| compound | symmetry | method | result |
|---|---|---|---|
| Ir$_{5}$MgLa$_{2}$B$_{2}$ | #127 | DFT-r2SCAN | average net Bader charge per La atom 1.48 e; average net Bader charge per Mg atom 1.60 e; average net Bader charge per Ir atom -0.94 e; average net Bader charge per B atom 0.06 e |
| RbHSO4 | P21/c | DFT-r2SCAN | average net Bader charge per Rb atom 0.92 e; average net Bader charge per H atom 0.66 e; average net Bader charge per S atom 4.04 e; average net Bader charge per O atom -1.40 e |
| Sr$_{4}$As$_{3}$ | #220 | r2SCAN+rVV10 | average net Bader charge per Sr atom 1.38 e; average net Bader charge per As atom -1.84 e |
| B2 YMg | Pm-3m | DFT-r2SCAN | average net Bader charge per Y atom 1.02 e; average net Bader charge per Mg atom -1.02 e |
| Rb$_{2}$CsAt$_{3}$ | #164 | r2SCAN+rVV10 | average net Bader charge per Cs atom 0.79 e; average net Bader charge per Rb atom 0.81 e; average net Bader charge per At atom -0.80 e |
| Zn$_{2}$Zr$_{2}$C | #166 | DFT-r2SCAN | average net Bader charge per Zr atom 1.53 e; average net Bader charge per Zn atom -0.46 e; average net Bader charge per C atom -2.14 e |
| SnPt$_{6}$Cr | #123 | DFT-r2SCAN | average net Bader charge per Cr atom 1.19 e; average net Bader charge per Pt atom -0.40 e; average net Bader charge per Sn atom 1.23 e |
| LaBaLiCl$_{6}$ | #163 | r2SCAN+rVV10 | average net Bader charge per Li atom 0.92 e; average net Bader charge per Ba atom 1.65 e; average net Bader charge per La atom 2.13 e; average net Bader charge per Cl atom -0.78 e |
| RuNi$_{5}$Sc$_{6}$ | #65 | DFT-r2SCAN | average net Bader charge per Sc atom 1.49 e; average net Bader charge per Ni atom -1.42 e; average net Bader charge per Ru atom -1.84 e |
| Hg$_{3}$K$_{6}$F$_{14}$ | #143 | DFT-r2SCAN | average net Bader charge per K atom 0.90 e; average net Bader charge per Hg atom 1.40 e; average net Bader charge per F atom -0.69 e |
| IrNi$_{8}$Sc$_{3}$ | #160 | DFT-r2SCAN | average net Bader charge per Sc atom 1.56 e; average net Bader charge per Ni atom -0.46 e; average net Bader charge per Ir atom -0.99 e |
| Ag$_{4}$MgSc$_{3}$ | #123 | DFT-r2SCAN | average net Bader charge per Sc atom 1.55 e; average net Bader charge per Mg atom 1.52 e; average net Bader charge per Ag atom -1.54 e |